{"compound": "tetragonal Sc2VAsO8", "space_group": "I-4, tetragonal", "system": "+2% [001] uniaxial strain, lateral dimensions fixed", "method": "hybrid DFT (HSE06)", "calculated minimum direct energy gap [eV]": 4.380, "E_strain [meV per atom]": 2.415, "σ_uniaxial (tensile > 0) [GPa]": 4.065}
{"compound": "trigonal CdHg3Zn4Te8", "space_group": "P3m1, trigonal", "method": "DFT (r2SCAN)", "calculated minimum direct energy gap [eV]": 0.374}
{"compound": "trigonal ordered CdSe0.5Te0.5", "space_group": "P3m1, trigonal", "method": "r2SCAN+rVV10", "calculated minimum direct energy gap [eV]": 0.645}
{"compound": "cubic Ba2MgUO6", "space_group": "Fm-3m, cubic", "system": "+3% isotropic strain within the (111) plane", "method": "r2SCANh", "calculated minimum direct energy gap [eV]": 3.283}
{"compound": "orthorhombic CuBiO2", "space_group": "Pma2, orthorhombic", "method": "DFT (LDA)", "calculated minimum direct energy gap [eV]": 1.087}
{"compound": "ScBiTe3", "space_group": "P-1", "method": "DFT (PBEsol)", "calculated minimum direct energy gap [eV]": 0.845}
{"compound": "pyrophyllite dehydroxylate (Al2Si4O11)", "method": "HSE06+D3", "calculated minimum direct energy gap [eV]": 6.150, "directional harmonic mean hole mass ⟨1/m_h*⟩⁻¹ [mₑ]": 3.997}
{"compound": "monoclinic CO2", "space_group": "C2/c, monoclinic", "system": "at a pressure of 3 GPa", "method": "DFT (LDA)", "calculated minimum direct energy gap [eV]": 6.673}
{"compound": "monoclinic GeBr4", "space_group": "C2/c, monoclinic", "system": "at a pressure of 8 GPa", "method": "DFT (LDA)", "calculated minimum direct energy gap [eV]": 2.362}
{"compound": "Cs2LiBiCl6", "space_group": "Fm-3m", "system": "on the lattice of Cs2LiInCl6", "method": "r2SCANh", "calculated minimum direct energy gap [eV]": 5.090}
{"compound": "trigonal Ni6SiC2F6", "space_group": "P-31m, trigonal", "method": "r2SCAN+rVV10", "remark": "doubtful: the gap is so narrow that the bands may be crossed or inverted", "calculated minimum direct energy gap [eV]": 0.151}
{"compound": "triclinic C12H4P2Se2", "space_group": "P-1, triclinic", "method": "rVV10", "calculated minimum direct energy gap [eV]": 0.562}
{"compound": "MgS", "space_group": "P63mc", "system": "started as P63mc", "method": "SCAN0", "calculated minimum direct energy gap [eV]": 5.675}
{"compound": "Pb5SO8", "space_group": "P21/c", "system": "+2% biaxial strain in the (001) plane", "method": "mTASK", "calculated minimum direct energy gap [eV]": 3.968}
{"compound": "YGaB2O6", "space_group": "R-3", "method": "MS2", "calculated minimum direct energy gap [eV]": 5.629}
{"compound": "monoclinic HfGeSi4N8", "space_group": "Pm, monoclinic", "method": "HSE06@PBE", "calculated minimum direct energy gap [eV]": 4.347}